According to HSE06, trigonal Li₂CeP₂(0001) surface [P-3m1] (Li-terminated, with P beneath, from the bulk band edges) has a valence band maximum below the vacuum level of 4.0 eV.
At the HSE06 level, tetragonal PrTeCl(101) surface [P4/nmm] (Te-terminated, with Cl beneath, from the bulk band edges) (remark: 4f levels left out) shows a valence band maximum below the vacuum level of 6.0 eV.
At the r²SCAN level, β-Er₂Si₂O₇(110) surface (terminated by 2 O, with Er beneath, from the bulk band edges) (remark: 4f levels left out) shows a valence band maximum below the vacuum level of 7.3 eV.
At the r2SCAN+rVV10 level, tetragonal AuAlSe₂(211) surface [P4₂/m] (Al-terminated, with Se beneath, from the bulk band edges) shows a valence band maximum below the vacuum level of 6.3 eV.
At the r2SCAN+rVV10 level, rock-salt CaSe(110) surface [Fm-3m] (terminated by half a plane of CaSe, with CaSe beneath, from the bulk band edges) shows a valence band maximum below the vacuum level of 5.0 eV.
According to HSE06, monoclinic Ir₃Si₅(010) surface [P2₁/c] (Si-terminated, with half a plane of Ir₂Si₂ and 2 Ir beneath, from the bulk band edges) has a valence band maximum below the vacuum level of 5.3 eV.
At the r²SCAN level, the (010) surface of Si2ON2 [Cmc21] (ending in 2 N over 2 Si, from the bulk band edges) shows a valence band maximum below the vacuum level of 7.2 eV.
According to r2SCAN+U, the (010) surface of SrCrF6 [C2/m] (ending in 2 F over SrCrF2, from the bulk band edges) has a valence band maximum below the vacuum level of 8.2 eV.
According to r²SCAN, monoclinic Sc₂Si₉B₃₆C(20-1) surface [Cm] (Si₃B₃C-terminated, with Si beneath, from the bulk band edges) has a valence band maximum below the vacuum level of 5.1 eV.
According to HSE06, alpha-BaB₂O₄(10-110) surface (O-terminated, with BO beneath, from the bulk band edges) has a valence band maximum below the vacuum level of 7.2 eV.
At the r2SCAN+rVV10 level, orthorhombic Cs₃AsSe₄(001) surface [Pnma] (Cs-terminated, with Se, 2 Se, As and 2 Cs beneath, from the bulk band edges) shows a valence band maximum below the vacuum level of 5.3 eV.
At the r2SCAN+rVV10 level, tetragonal RbSn₂Br₅(101) surface [I4/mcm] (terminated by half a plane of Br, with Br and Sn beneath, from the bulk band edges) shows a valence band maximum below the vacuum level of 6.4 eV.
According to HSE06, orthorhombic ZnPt₃O₆(021) surface [Cmmm] (terminated by 2 O, with O beneath, from the bulk band edges) has a valence band maximum below the vacuum level of 6.0 eV.
At the r2SCAN+rVV10 level, orthorhombic ScAsS₃(001) surface [Pnma] (S-terminated, with As beneath, from the bulk band edges) shows a valence band maximum below the vacuum level of 6.2 eV.
According to r²SCAN, tetragonal SrAgSF(101) surface [P4/nmm] (Sr-terminated, with AgF beneath, from the bulk band edges) has a valence band maximum below the vacuum level of 3.5 eV.
At the r²SCAN level, tetragonal La₂NbO₅(211) surface [I4/m] (terminated by O (out of 4 O), with 3 O (out of 4 O) and Nb beneath, from the bulk band edges) shows a valence band maximum below the vacuum level of 6.5 eV.